Compound  Space group  System  Theory  Remark  Result
beta-Si3N4  P63/m  complex of a Ti-for-Si substitution and a P-for-Si substitution (Ti_Si–P_Si), charge 0, spin 1/2, about C1 symmetry, nucleus: Si with 4 N at 1.67 to 1.74 Å, 2.98 Å from the atom with the most spin  hybrid DFT (HSE06)  the isotropic part lacks core polarization  isotropic ²⁹Si hyperfine coupling a -21.4 MHz; axial ²⁹Si hyperfine coupling b (A∥ = a + 2b) -1.55 MHz
HfO2  Pca21  F on O's site next to Mg on Hf's site, charge 0, spin 1/2, on the O site with 3 Hf at a mean 2.10 Å, about C1 symmetry, nucleus: O with 3 Hf at 2.05 to 2.14 Å, 2.76 Å from the atom with the most spin  hybrid DFT (HSE06)  this charge is never the stable one; the electron may be partly the host's own  net p spin on the atom (in its PAW sphere) 0.021 electrons
ferroelectric LiTaO3  R3c  Pt on Li's site  DD-RSH-CAM  -  distance from the Pt atom to its nearest neighbour, O (charge +3) 1.97 Å; displacement of the Pt atom from the lattice site (charge +3) 0.33 Å; distance from the Pt atom to its nearest neighbour, O (charge +2) 2.01 Å; displacement of the Pt atom from the lattice site (charge +2) 0.27 Å; distance from the Pt atom to its nearest neighbour, O (charge +1) 2.04 Å; displacement of the Pt atom from the lattice site (charge +1) 0.26 Å
a-GaZnO (Ga:Zn = 1:1)  -  O atom (bonded to 1 Ga and 2 Zn; 3.35 Å from the defect) at interstitial H (charge -1; as H on metal; nearest metals Zn at 1.6 Å, Zn at 2.0 Å, Zn at 3.2 Å, Ga at 3.2 Å and Zn at 3.5 Å)  DFT (r2SCAN)  such values missed their lab check; a learned potential made the glass; usually not the lowest form at this charge; the sign means little, as η is near 1  quadrupole coupling C_Q of ¹⁷O -2.97 MHz; field-gradient asymmetry η 0.97
Si dangling bond (backed by two O and one Si) with added O near the interface of SiO2 on Si(001) (model 2)  -  at a depth of 0.9 Å in amorphous SiO2 from interface 1  HISS  one site in one model; shallow levels aren't counted; a lower structure may be missing; the passivant also bonds to other atoms  stable charge with the Fermi level at the VBM of Si 1 e; stable charge with the Fermi level at the CBM of Si -1 e
transition state for the gas-phase protolysis reaction RhCl3 + HBr → RhBrCl2 + HCl  -  S = 0 pathway  ωB97X-D3(BJ)  -  magnitude of the imaginary frequency 140 cm-1; total Hirshfeld charge on the first reactant's atoms 0.09 e
clean Co(0001)  -  ordered monolayer of the phosphonic acid C18H39O3P (R-PO(OH)2 → RPO3H* + ½ H2, R = octadecyl)  BEEF-vdW on rev-vdW-DF2 geometries  this kind of calculation missed its lab check  packing density with the lowest energy per molecule (out of 3.17, 3.81 and 4.76) 4.76 molecules/nm²
ordered GeSe0.75S0.25  P-1  Mn-for-Ge substitution (Mn_Ge), at the 2i position of the ordered alloy, a site surrounded by 1 S and 2 Se atoms at 2.53 Å on average  r²SCAN+rVV10  -  distance from the Mn atom to its nearest neighbour, S (charge 0) 2.43 Å; displacement of the Mn atom from the lattice site (charge 0) 0.51 Å
diffusion of the pair of substitutional C and a vacancy on Si sites along the (131) twin boundary in C54 TiSi2  -  taking a as the shortest and c as the longest cell axis  DFT (r2SCAN)  not checked against measurements  migration barrier (along [10-1]) 1.42 eV; migration barrier (in the plane, perpendicular to [10-1]) 1.93 eV; migration barrier in the easiest direction minus the bulk's 0.08 eV; migration barrier in the easiest direction minus the bulk's, plus the segregation energy -1.58 eV
4H-SiC  -  complex of a Sc-for-Si substitution and an O-for-C substitution (Sc_Si–O_C), 4H polytype, charge -1, on the C site with 4 Si at 1.88 to 1.90 Å and the Si site with 4 C at 1.88 to 1.89 Å, atom: Sc with 1 O at 2.11 Å and 3 C at 2.12 to 2.28 Å, part of the defect  HSE06 ΔSCF on r²SCAN geometries  such values missed their lab check, which had only other elements  core-level Sc 2p binding-energy shift (relative to Sc on Si's site at charge -1) 0.04 eV
bare Mo(110)  -  one impact of a neutral 25 eV Kr atom, incident along the normal, aimed at a point 0.1 Å from the highest Mo atom, on a line that passes 0.10 Å from Mo at the top and 1.47 Å from Mo 2.1 Å below the top, slab at 0 K, depths below the host's highest atom, negative above it  r²SCAN molecular dynamics  one trajectory, not a mean  gain in potential energy (at 1.3 fs) -0.04 eV; gain in potential energy (at 9.8 fs) -0.05 eV; gain in potential energy (at 18.4 fs) 0.03 eV; gain in potential energy (at 27 fs) 1.07 eV; gain in potential energy (at 36.4 fs) 10.78 eV; gain in potential energy (at 41 fs) 14.85 eV
bare AlN (10-10) substrate  -  Si atom (in C5H16NSi2; bonded to N and 2 C, and to N of the surface) of reacted SiMe3(NHSiMe3) (split into C5H16NSi2 (on Al and N) and CH3 (on Al)), coverage 0.59 × 10¹⁴ cm⁻²  PBEsol ΔSCF on r²SCAN+rVV10 geometries  its lab check passed, but had no case like this; other products may be lower  core-level Si 2p3/2 binding energy (from the vacuum level of the adsorbate-free surface, calibrated to one measured line) 106.21 eV
theta-Al2O3  -  complex of a Si-for-Al substitution and a N-for-O substitution (Si_Al–N_O), charge +1, at a 3-fold site of O, C1 symmetry, atom: the defect's N, with 1 Si and 2 Al as neighbours  PBEsol at r²SCAN's lattice  -  single-atom (Einstein) wavenumber (stiffest axis, with all other atoms held) 801 cm-1
hydroxylated α-cristobalite SiO2(101) (single silanols, 4.9 OH/nm²)  -  V atom (in Cl2HOV; bonded to O and 2 Cl, and to O of the surface) of the adsorbed product of the step O-VCl3* + H2O → O-VCl2(OH)* + HCl (earlier: VCl4 binds at O-H and loses Cl as HCl), coverage 0.61 × 10¹⁴ cm⁻²  r²SCAN ΔSCF on r²SCAN+rVV10 geometries  not checked against measurements; the product may have lower forms; less sure, as electrons probably drifted into a level that the hole pulls down; about the mean of a spin-split line; less sure for a transition metal in a compound  core-level V 2p3/2 binding-energy shift (relative to V bonded to O and 3 Cl in gaseous VOCl3) -1.92 eV; final-state (screening) part of the V 2p3/2 shift (relative to V bonded to O and 3 Cl in gaseous VOCl3) -0.66 eV
InSb (F-43m) with N on 3.12% of the Sb sites (4.5×10²⁰ cm⁻³)  -  periodic array of neutral dopants, at the undoped r2SCAN+rVV10 lattice, no spin-orbit coupling  LAK on r²SCAN geometries  not checked against measurements; the doped cell's gap is inverted; the doped cell is a semimetal  shift of the valence band edge on doping (aligned at the host's cores) -0.034 eV; spectral weight kept by the valence band edge 92 %; share of the valence band edge on N 1.0 %; shift of the conduction band edge on doping (aligned at the host's cores) -0.585 eV; spectral weight kept by the conduction band edge 58 %; share of the conduction band edge on N 3.6 %
porous organosilicate glass (SiCOH) with two methyl groups to three Si (modelled as Si27C18O45H54)  -  reaction Si-CH3 + H2S → Si-SH + CH4 of one molecule with one Si-CH3 bond, at one 1.84 Å bond picked as typical, with the attacked Si bonded to O at 1.62, O at 1.62, O at 1.64 and C at 1.84 Å, and the leaving C to H at 1.09, H at 1.09, H at 1.10 and Si at 1.84 Å at angles of 111°, 111° and 111° to the bond  PBE0-D3(BJ) on r²SCAN+rVV10 geometries  not checked against measurements; the glass is a bond-switching model  energy of the molecule beside the bond before it reacts (relative to the free gas and the empty glass) -0.36 eV
the gas-phase oxidative addition Rh(CH2CHCH2)(CO) + CH3OH → RhH(CH2CHCH2)(CH3O)(CO)  -  -  transition-state theory with Eckart tunneling on PBE0-D3(BJ)//ωB97X-D3(BJ)  the same calculation in ωB97M-V missed its lab check on rates; may be far slower at low pressure  log10 of the rate constant in cm³ molecule⁻¹ s⁻¹ (100 °C, high-pressure limit) -20.8; log10 of the rate constant in cm³ molecule⁻¹ s⁻¹ (200 °C, high-pressure limit) -19.5; log10 of the rate constant in cm³ molecule⁻¹ s⁻¹ (300 °C, high-pressure limit) -18.7; log10 of the rate constant in cm³ molecule⁻¹ s⁻¹ (400 °C, high-pressure limit) -18.0
niobium phosphide NbP  I41md  free-standing (112) slab, 0.66 nm thick,, 6 atomic layers thick, different top and bottom surfaces, ordered adsorption of H (3.4 atoms/nm²) on the Nb-terminated top only, conduction along [11-1] at 300 K  PBEsol + non-self-consistent spin-orbit coupling on rescaled r²SCAN geometries  not checked against measurements; for the clean film: functionals differ widely on its moments  ratio to the clean film's ballistic conductance (along the same crystal direction) 0.627
additional rhenium atom in the amorphous Ta50Si20N30 matrix  -  largest-void insertion with ionic relaxation, mean of the per-site values  RPBE on r²SCAN geometries  the same calculation in r2SCAN missed its lab check; a learned potential made the glass; single hops understate the barrier to diffusion  barrier of the easiest single hop 1.08 eV
N2O* → N2* + O* on Rh(111) at a MeCp precoverage of 1.9 nm⁻²  -  slab area 1.57 × 10⁻¹⁴ cm² per cell  RPBE//rev-vdW-DF2  the reactant is unbound in this method, so this means little; the top lies below the separated reactants or products  activation barrier from the adsorbed reactant -0.05 eV
bilayer of GaSe-type GaInS2 (S-In-Ga-S from the bottom) on HfSe2 in AbC CbbC stacking  -  stacking listed bottom to top, anions in uppercase, layers strained to a common in-plane lattice constant  optB86b-vdW  not checked against measurements; sensitive to the choice of valence shells  energy relative to AbC AccA stacking 75.82 meV per unit cell; interlayer spacing between the facing atomic planes 3.612 Å
Al(acac)(CH3)2(a) → Al(CH3)2(a) + acac(a) on copper (111)  -  acac: acetylacetonate  RPBE//rev-vdW-DF2  DFT didn't follow the whole path; the reactant is unbound in this method, so this means little  activation barrier from the adsorbed reactant 2.06 eV
gaseous InH3(PMe3)  -  name: trihydrido(trimethylphosphine)indium  binary-encounter-Bethe (BEB) theory on G0W0 levels//ωB97X-D3(BJ)  not checked against measurements  total electron-impact ionization cross section at 70 eV 19.0 Å²; total electron-impact ionization cross section at 100 eV 18.2 Å²; total electron-impact ionization cross section at 200 eV 14.3 Å²; total electron-impact ionization cross section at 500 eV 8.38 Å²; total electron-impact ionization cross section at 1000 eV 5.09 Å²
hexagonal GaN  -  complex of an interstitial F atom and a Ge-for-Ga substitution (F_i–Ge_Ga), charge +1, spin 1/2, about C1 symmetry, nucleus: N with 4 Ga at 1.94 to 1.97 Å, 2.74 Å from the atom with the most spin  r²SCAN on HSE06 geometries  this charge is never the stable one  quadrupole coupling eQVzz/h of ¹⁴N 0.22 MHz; net spin on the atom (in its Voronoi cell) 0.084 electrons